rev-vdW-DF2 predicts that SnGeSb4Te8 (P2/m, no. 10) (remark: doubtful: the gap is so narrow that the bands may be crossed or inverted) has a theoretical E_g^dir of 0.141 eV.
optB86b-vdW gives W4S3Se5 (P3m1) (+2% biaxial strain in the (0001) plane, other dimensions held) a theoretical E_g^dir of 0.829 eV.
HSE06@PBE predicts that ZnSn5O6 (P4mm, no. 99) has a theoretical E_g^dir of 2.079 eV.
PBEsol predicts that Ca2ZrTiO6 (Fm-3m) has a theoretical E_g^dir of 2.469 eV.